am-In₂O₃, nearest metal to an H on metal at an O vacancy holding one H (charge +1) by r²SCAN ΔSCF (remark: not checked against measurements; a learned potential made the glass; some sites include a lasting rearrangement of the glass) → In 3d binding energy shift scatter (1σ, 21 sites where the selected atom is In) 0.21 eV